DFT results

Within r²SCAN + transition-state theory with a kT/h prefactor, a silicon dangling bond with three oxygen neighbors close to the interface of nitrided SiO₂ with Si(110) (6.1 Å into the amorphous SiO2 from interface 1, total charge 0, reaction: Si• + H2 → Si-H + H) (remark: one path at one site in one model; the same calculation in HSE06 missed its lab check) is found to have a log10 kf (kf in s⁻¹, ZPE-corrected) at 125 °C of 8.6 and a log10 kf (kf in s⁻¹, ZPE-corrected) at 400 °C of 10.6.
Within r²SCAN + transition-state theory with a kT/h prefactor, an O dangling bond (backed by one Si) near the interface of SiO2 on the polar faces of 4H-SiC (3.3 Å into the amorphous SiO2 from interface 1, the Si face, (0001), of 4H-SiC against SiO2, total charge 0, reaction: O-H → bare O + H in a nearby bond) (remark: one path at one site in one model; the bonds that change differ from those named; not checked against measurements) is found to have a log10 kf (kf in s⁻¹, ZPE-corrected) at 125 °C of -18.0, a log10 kf (kf in s⁻¹, ZPE-corrected) at 400 °C of -5.1, a log10 kr (s⁻¹, ZPE-corrected, T = 125 °C) of 2.9 and a log10 kr (s⁻¹, ZPE-corrected, T = 400 °C) of 7.2.
Within HISS + transition-state theory with a kT/h prefactor, a Si dangling bond backed by two Si and one O near the SiO₂/Si₀.₇₅Ge₀.₂₅(001) interface, with the Si₀.₇₅Ge₀.₂₅ strained to Si (0.7 Å into the Si0.75Ge0.25 from interface 2, total charge 0, reaction: Si-H + H′2 → Si-H′ + HH′) (remark: one path at one site in one model; the same calculation in HSE06 missed its lab check) is found to have a log10 kf (kf in s⁻¹, ZPE-corrected) at 125 °C of -7.2 and a log10 kf (kf in s⁻¹, ZPE-corrected) at 400 °C of 1.3.
a normal As–As bond in the vicinity of the GaAs(001)/Al₂O₃ interface (GaAs with As termination) (1.0 Å into the GaAs from interface 1, the upper As-terminated (001) face of GaAs against Al2O3, total charge 0, reaction: As-As + H2O → As-OH + H-As) was studied in RPBE + transition-state theory with a kT/h prefactor (remark: one path at one site in one model; an end point may not be fully relaxed; more than one step, with one saddle converged; not checked against measurements), where its log10 kf (kf in s⁻¹, ZPE-corrected) at 125 °C equals -4.1, its log10 kf (kf in s⁻¹, ZPE-corrected) at 400 °C equals 3.1, its log10 kr (s⁻¹, ZPE-corrected, T = 125 °C) equals 9.3 and its log10 kr (s⁻¹, ZPE-corrected, T = 400 °C) equals 11.0.
Within r²SCAN + transition-state theory with a kT/h prefactor, an O vacancy near the interface of amorphous Al2O3 on amorphous InGaZnO4 (2.0 Å into the amorphous Al2O3 from interface 2, total charge +1, reaction: H in the O vacancy → the vacancy + H on a nearby anion) (remark: one path at one site in one model; an end point may not be fully relaxed; not checked against measurements) is found to have a log10 kf (kf in s⁻¹, ZPE-corrected) at 125 °C of -21.9, a log10 kf (kf in s⁻¹, ZPE-corrected) at 400 °C of -7.4, a log10 kr (s⁻¹, ZPE-corrected, T = 125 °C) of 8.7 and a log10 kr (s⁻¹, ZPE-corrected, T = 400 °C) of 10.7.
a defect-free In-O bonding site near the interface of an a-SiO₂ film on a-InGaZnO₄ (model 2) (0.4 Å into the amorphous SiO2 from interface 1, total charge 0, reaction: among the atoms of In-O + H2, a step that breaks H-H and forms In-H and O-H) was studied in HSE06 + transition-state theory with a kT/h prefactor (remark: one path at one site in one model; a more direct path may be much lower; not checked against measurements), where its log10 kf (kf in s⁻¹, ZPE-corrected) at 125 °C equals -6.9, its log10 kf (kf in s⁻¹, ZPE-corrected) at 400 °C equals 1.4, its log10 kr (s⁻¹, ZPE-corrected, T = 125 °C) equals 10.6 and its log10 kr (s⁻¹, ZPE-corrected, T = 400 °C) equals 11.8.
Within r²SCAN + transition-state theory with a kT/h prefactor, an O-vacancy defect near the HfO₂(100) (orthorhombic)/SiO₂ (amorphous) interface (0.3 Å into the orthorhombic HfO2 from interface 1, total charge +1, reaction: H in the O vacancy → the vacancy + H on a nearby anion) (remark: one path at one site in one model; not checked against measurements) is found to have a log10 kf (kf in s⁻¹, ZPE-corrected) at 125 °C of -1.7, a log10 kf (kf in s⁻¹, ZPE-corrected) at 400 °C of 4.5, a log10 kr (s⁻¹, ZPE-corrected, T = 125 °C) of 6.5 and a log10 kr (s⁻¹, ZPE-corrected, T = 400 °C) of 9.3.
Within r²SCAN + transition-state theory with a kT/h prefactor, near-interface O vacancy in Al₂O₃/Al₀.₂₅Ga₀.₇₅N(0001) (1.1 Å into the amorphous Al2O3 from interface 1, the Ga face, (0001), of Al0.25Ga0.75N against Al2O3, total charge +1, reaction: H in the O vacancy → the vacancy + H on a nearby anion) (remark: one path at one site in one model; not checked against measurements) is found to have a log10 kf (kf in s⁻¹, ZPE-corrected) at 125 °C of -18.6 and a log10 kf (kf in s⁻¹, ZPE-corrected) at 400 °C of -5.5.